Computed values

We ran harmonic transition-state theory on rev-vdW-DF2 on *OH → *H + *O on Ru(10-15), O precoverage 8.9 atoms/nm² (surface cell area 1.35 nm²) (remark: this method missed its lab check on clean surfaces' barriers; the layer rearranges into a higher form than its reference, and a lower one may exist; the barrier may be too high, as the path starts above the reactants' lowest state; the search may have missed a lower arrangement of the layer) and found that its log₁₀ of the forward rate constant k_f (s⁻¹) at 200 °C is 0.9, its log₁₀ of the forward rate constant k_f (s⁻¹) at 300 °C is 3.0, its log₁₀ of the forward rate constant k_f (s⁻¹) at 400 °C is 4.5 and its log10 of the reverse rate coefficient in s⁻¹ per surface site at 300 °C, for unit coverages of the reacting species is 8.6. When an O atom (bonded to 2 In and 1 Ga; 3.45 Å from the defect) at an O vacancy (charge 0; the missing O was bonded to 3 In and 1 Ga; nearest metals In at 2.0 Å, Ga at 2.0 Å, In at 2.2 Å, In at 2.5 Å and Zn at 3.5 Å) in amorphous InGaZnO4 of low density (4.75 g/cm³) is calculated with r2SCAN (remark: not checked against measurements; a learned potential made the glass; with the core hole its sign may differ), the initial-state O 1s core-level binding energy shift relative to the O average in the defect-free film is -0.47 eV and the ΔE_B(O 1s, initial state) with respect to the same site in the defect-free cell is -0.15 eV.